DFT results

Rh6PdCu (C2/m), C2/m ordering, 83% unlike pairs by PET-OMAD-S (machine-learned potential) => energy of formation 0.06 eV/atom
Ti9Hg3CN2 (P-3m1) by MACE-MPA-0 (machine-learned potential) => energy of formation -0.71 eV/atom
PbSiAs2 (I-42d) by HSE06 (remark: doubtful: it includes the strain energy of another functional's geometry) => energy of formation 0.01 eV/atom
CsBe2I5 (C2) by SCAN => energy of formation -1.12 eV/atom
TaSi5C6 (P-4m2) by r2SCAN => energy of formation -0.18 eV/atom
Y2TaP3O (Immm) by LAK (remark: doubtful: it includes the strain energy of another functional's geometry) => energy of formation -1.53 eV/atom
Ba4Sr3MgSi4 (Pm) by r2SCAN => energy of formation -0.44 eV/atom
AgInGeSe4 (I-4) by PBEsol => energy of formation -0.33 eV/atom